Simulation summary

Formula, Space group, Case, Method, Remark, Result
β-Si3N4, -, "boron–oxygen defect pair (B(Si)–O(N)), N site in a shell of 3 Si, mean radius 1.74 Å, charge states -1 and -2 with net moments of 1 μB and 0 μB respectively, the -1 state being metastable", HSE06 hybrid DFT, one charge is never the lowest (negative U); the pair isn't bound at some charges, transition level above valence band (-1/-2) 4.07 eV; transition level below conduction band (-1/-2) 1.69 eV
chlorine-doped ZnSe (F-43m) with a dopant concentration of 6.9×10²⁰ atoms/cm³ (3.12% of the selenium replaced), -, "periodic dopants in the neutral charge state, lattice vectors of the r2SCAN-relaxed undoped host, spin-orbit effects omitted", HSE06 on r²SCAN geometries, this method missed its lab check, theoretical change in the band gap on doping (between the host-like band edges) -0.081 eV
hexagonal BN, -, "beryllium–vacancy defect pair (Be(B)–V(B)), q=-1, S=1/2, approx. C1, expt. lattice", DD-PBE0 on HSE06 geometries, -, net spin on all the B atoms 0.03 electrons; net spin on all the Be atoms 0.00 electrons; net spin on all the N atoms 0.97 electrons
orthorhombic HfO2, Pca21, "polar orthorhombic, axes b < c < a, uniaxial tension along [010], other stresses relaxed", r2SCAN meta-GGA, not checked against measurements, engineering tensile strain at the peak stress 15 %
the gas-phase protolysis TaF5 + HBr → TaBrF4 + HF, -, -, ωB97M-V//ωB97X-D3(BJ), this method missed its lab check on transition metals' reaction enthalpies, reaction enthalpy at 298 K 38.1 kJ/mol; Gibbs energy of reaction at 100 °C and 1 bar 36.4 kJ/mol; Gibbs energy of reaction at 200 °C and 1 bar 36.1 kJ/mol; Gibbs energy of reaction at 300 °C and 1 bar 35.7 kJ/mol; Gibbs energy of reaction at 400 °C and 1 bar 35.4 kJ/mol
"hydroxylated α-cristobalite SiO2(101) (single silanols, 4.9 OH/nm²)", -, "band of the O-H stretch of OH bonded to Ta (one mode per cell) at the reacting site after the step Ta-O-H* + HfCl4 → Ta-O-HfCl3* + HCl (earlier: TaCl5 binds at O-H and loses Cl as HCl, then H2O replaces the grafted group's Cl with OH, releasing HCl (four times)), cell covering 1.6 square nanometres", DFT (PBEsol), not checked against measurements; the product may have lower forms, "infrared intensity (per cell, field normal to the surface) 29 km/mol"
3.3 H atoms nm⁻² on initially bare Si0.5Ge0.5(100) with p(2×2) buckled dimers, -, simulation cell with a 1.23 nm² cross-section parallel to the surface, HSE06//r²SCAN+rVV10, one random arrangement of the alloy; r2SCAN+rVV10 missed its lab check on level shifts, highest occupied level of the slab's upper half (relative to vacuum) -5.30 eV; lowest unoccupied level of the slab's upper half (relative to vacuum) -4.19 eV
surface-hydroxylated (0001) α-Al2O3 (areal density of bridging OH = 15.3 nm⁻²), -, "C atom (in C10H24N3W; bonded to 3 H and N; one of 2 alike) of the adsorbed product of the step O-H* + W(NtBu)2(NMe2)2 → O-W(NtBu)2(NMe2)* + HNMe2, adsorbed at an areal density of 0.73/nm²", r²SCAN ΔSCF on r²SCAN+rVV10 geometries, "its lab check passed, but had no case like this; the product may have lower forms", "core-level C 1s binding energy (from the vacuum level of the adsorbate-free surface, calibrated to one measured line) 289.47 eV"